Calculated properties

## LiZn3GaS5 in P1
a fit to the RPA's screening (on r2SCAN's bands) results
screening wave vector: 1.26 Å⁻¹

## Ca$_{2}$O$_{8}$Zr$_{3}$ in C2/m
a fit to the RPA's screening (on r2SCAN's bands) results
screening wave vector: 1.38 Å⁻¹

## GeS$_{3}$Sn in P2$_{1}$/c
a fit to the RPA's screening (on r2SCAN's bands) results
screening wave vector: 1.21 Å⁻¹

## rutile (titanium dioxide)
a fit to the RPA's screening (on r2SCAN's bands) results
screening wave vector: 1.44 Å⁻¹